First-principles data

Calculations on Nb<sub>2</sub>Ba<sub>2</sub>O<sub>7</sub> (C2/m) (-1.5% uniaxial strain along [010]) with evGW0@r2SCAN yield a calculated lowest direct bandgap of 5.955 eV.

With HISS+SOC, we obtain for NbO₁₀P₂Sb (P4mm) (biaxially strained by -1.6% in the (001) plane) a calculated lowest direct bandgap of 4.873 eV.

With evGW0@r2SCAN, we obtain for AuBO<sub>2</sub> (Cc) a calculated lowest direct bandgap of 3.037 eV.

With DD-PBE0+SOC, we obtain for InGaAlSb3 (C2221) a calculated lowest direct bandgap of 0.431 eV.